{"formula": "amorphous SiO₂ with 4.1 OH groups/nm²", "case": "C atom (in a molecule with no bond to the surface; bonded to 2 C and S) of intact adsorbed PhSH, surface coverage 0.69 nm⁻²", "xc": "r²SCAN ΔSCF on r²SCAN+rVV10 geometries", "remark": "not checked against measurements; one small patch, and a learned potential made the glass; the surface is metastable, as it has a lower form", "core-level C 1s binding-energy shift (relative to C bonded to 2 C and S in gaseous PhSH) [eV]": -0.55, "initial-state part of the C 1s shift (relative to C bonded to 2 C and S in gaseous PhSH) [eV]": 0.21, "final-state (screening) part of the C 1s shift (relative to C bonded to 2 C and S in gaseous PhSH) [eV]": -0.76}